{"formula": "(10-10) trigonal NaIrS2 surface", "sg": "P-3m1", "case": "12.6 Å thick film", "xc": "hybrid DFT (HSE06)", "surface energy [J/m2]": 0.93}
{"formula": "(100) orthorhombic Ga2PAs surface", "sg": "Pca21", "case": "10.2 Å thick film", "xc": "TASK", "electron affinity [eV]": 3.71}
{"formula": "(110) monoclinic La3NTeSe surface", "sg": "P21/m", "case": "3.8 Å thick film", "xc": "DFT (PBEsol)", "density of states within about 0.2 eV of the Fermi level [states/eV per atom]": 0.980}
{"formula": "rhombohedral Rh3Te8", "sg": "R-3", "case": "I incorporated on the Te sublattice (4-fold site), 1-in-24 replacement", "xc": "DFT (PBEsol)", "density of states within about 0.4 eV of the Fermi level [states/eV per atom]": 0.358}
{"formula": "orthorhombic Pd5AuInBi", "sg": "Immm", "xc": "DFT (r2SCAN)", "energy of mixing from Pd5AuIn2 and Pd5AuBi2 in the I4/mmm structure [meV/atom]": -8.941}
{"formula": "tetragonal Cs2NbClI5", "sg": "I4mm", "case": "K incorporated on the Cs sublattice, doped with 12.5% potassium", "xc": "DFT (r2SCAN)", "density of states within about 0.4 eV of the Fermi level [states/eV per atom]": 0.771}
{"formula": "(010) monoclinic In4AlN5 surface", "sg": "Cm", "case": "6.9 Å thick film", "xc": "hybrid DFT (HSE06)", "calculated smallest direct gap [eV]": 1.615}
{"formula": "trigonal Ru2RhCo5", "sg": "P3m1", "case": "Ni incorporated on the Co sublattice (next to 12 Co), doped with 20% nickel", "xc": "PBEsol+DMFT", "largest lasting moment of a d shell in the paramagnet [μB]": 0.958, "largest instantaneous moment of a d shell [μB]": 1.693}
{"formula": "tetragonal Pt3Ge", "sg": "I4/mcm", "xc": "AM05", "density of states within about 0.4 eV of the Fermi level [states/eV per atom]": 0.389}
{"formula": "(10-10) trigonal Fe2Co3Ge surface", "sg": "P-3m1", "case": "13.8 Å thick film", "xc": "hybrid DFT (HSE06)", "density of states within about 0.2 eV of the Fermi level [states/eV per atom]": 0.161, "spin polarisation near the Fermi level [%]": 37.59, "largest spin moment on one atom [μB]": 3.311}
{"formula": "hcp Co", "sg": "P63/mmc", "case": "Ti substituting for Co, 4.17% Ti", "xc": "DFT (r2SCAN)", "remark": "doubtful", "density of states within about 0.4 eV of the Fermi level [states/eV per atom]": 0.848, "spin polarisation near the Fermi level [%]": -67.52, "net spin moment of the cell [μB]": 38.24, "largest spin moment on one atom [μB]": 1.879}
{"formula": "rock-salt BaO", "xc": "DFT (PBEsol)", "longitudinal speed of sound in a polycrystal [km/s]": 4.560, "transverse speed of sound in a polycrystal [km/s]": 2.472, "elastic Debye temperature [K]": 299.1, "experiment": "longitudinal speed of sound 4.489 km/s (rock salt, 280 K, adiabatic, Hill average of single-crystal constants, ultrasonic pulse), transverse speed of sound 2.476 km/s (rock salt, 296 K, adiabatic, Hill average of single-crystal constants, ultrasonic pulse), Debye temperature 290.9 K (rock salt, 298 K, from elastic constants, Hill average of single-crystal elastic constants, ultrasonic pulse)"}
{"formula": "MgNi4P2", "sg": "P42/mnm", "case": "Al substituting for Mg, 1 in 4", "xc": "DFT (r2SCAN)", "substitution energy [eV]": 1.33}
{"formula": "CaGa2SiN4", "sg": "I-42m", "case": "neutral N interstitial, 32-atom cell, from the pure elements", "xc": "MACE-MPA-0 (machine-learned potential)", "formation energy [eV]": 2.72}
{"formula": "BaAl2Te4", "sg": "P4/nbm", "case": "(100) surface, 12.7 Å film", "xc": "BEEF-vdW", "electron affinity [eV]": 3.77}
{"formula": "monoclinic In5As2Sb3", "sg": "C2/m", "case": "neutral O at an interstitial site, supercell of 30 atoms", "xc": "OFR2", "density of states within about 0.4 eV of the Fermi level [states/eV per atom]": 0.441}
{"formula": "monoclinic Ca3LaPt8", "sg": "Cm", "case": "Sr incorporated on the Ca sublattice (next to 4 Ca and 12 Pt), 1-in-9 replacement", "xc": "DFT (r2SCAN)", "substitution energy [eV]": 0.27}
{"formula": "(110) tetragonal TaNb2As surface", "sg": "I-4", "case": "14.5 Å thick film", "xc": "optB88-vdW", "calculated band gap [eV]": 0.00}
{"formula": "cubic Ca2CoWO6", "sg": "Fm-3m", "xc": "HSE03", "remark": "doubtful: the run may have ended in a false, metastable or unconverged electronic or spin state", "largest spin moment on one atom [μB]": 1.046}
{"formula": "tetragonal Sr2CaLaIr", "sg": "P4/mmm", "case": "Au incorporated on the Ir sublattice, 1-in-6 replacement", "xc": "DFT (PBEsol)", "substitution energy [eV]": -0.53}
{"formula": "tetragonal Ti3RuZn2", "sg": "P4/mmm", "xc": "DFT (PBEsol)", "elastic constant C33 [GPa]": 180.3, "elastic constant C44 [GPa]": 88.65, "Poisson's ratio (Hill average)": 0.297, "longitudinal speed of sound in a polycrystal [km/s]": 5.943, "transverse speed of sound in a polycrystal [km/s]": 3.192, "elastic Debye temperature [K]": 433.8}
{"formula": "trigonal LaNiO6At", "sg": "P312", "case": "neutral Ar at an interstitial site, supercell of 27 atoms", "xc": "r2SCAN+rVV10", "calculated widest gap near the Fermi level [eV]": 0.496, "calculated gap between filled and empty levels [eV]": 0.496}
{"formula": "tetragonal TaNb2MoCo12", "sg": "I4mm", "case": "neutral Nb vacancy (site 2 of 2), supercell of 32 atoms", "xc": "DFT (PBEsol)", "density of states within about 0.4 eV of the Fermi level [states/eV per atom]": 1.145, "spin polarisation near the Fermi level [%]": -32.25, "net spin moment of the cell [μB]": 14.2, "largest spin moment on one atom [μB]": 0.930}
{"formula": "trigonal Y3PS2", "sg": "P-3m1", "xc": "DFT (PBEsol)", "density of states within about 0.2 eV of the Fermi level [states/eV per atom]": 0.361}
{"formula": "(110) tetragonal MgNbZn2 surface", "sg": "P4/mmm", "case": "8.3 Å thick film", "xc": "DFT (LDA)", "work function [eV]": 4.16}
{"formula": "(001) tetragonal Pt8Sn surface", "sg": "I4/mmm", "case": "7.9 Å thick film", "xc": "r2SCAN+SOC", "density of states within about 0.2 eV of the Fermi level [states/eV per atom]": 0.953}
{"formula": "(100) orthorhombic MgPb2SSe2 surface", "sg": "Imm2", "case": "8.1 Å thick film", "xc": "DFT (r2SCAN)", "surface energy [J/m2]": 0.42}
{"formula": "tetragonal Rh2In2Sn", "sg": "P4/mbm", "xc": "vdW-DF-cx", "remark": "doubtful: it includes the strain energy of another functional's geometry", "formation energy [eV/atom]": -0.32}
{"formula": "triclinic Sb2Te2SeS", "sg": "P-1", "xc": "PET-OMAD-S+D3(BJ) (machine-learned potential)", "volume [Å³/atom]": 25.9}
{"formula": "HfSnPtS6", "case": "Bi incorporated on the Pt sublattice in a sheet, 1-in-4 replacement", "xc": "WC", "calculated widest gap near the Fermi level [eV]": 0.970, "calculated gap between filled and empty levels [eV]": 0.000}
{"formula": "KNaTc2Cl12", "sg": "R-3m", "xc": "SOGGA", "remark": "doubtful: it includes the strain energy of another functional's geometry", "energy of mixing from KTcCl6 and NaTcCl6 in the R-3m structure [meV/atom]": -8.080}
{"formula": "triclinic As5Te7I", "sg": "P1", "case": "neutral I on the Te site (site 3 of 7), supercell size: 26 atoms, reference: pure elements", "xc": "r2SCAN+D3(BJ)", "formation energy [eV]": 0.12}